First-principles data

We ran r2SCAN meta-GGA on InCuRb2F6 (space group Fm-3m) and found that its theoretical density is 4.861 g/cm³, its average nearest-neighbour interatomic distance is 2.298 Å, its unit-cell parameter a is 8.586 Å and its mean Cu-site bond distance (CN = 6) is 2.190 Å.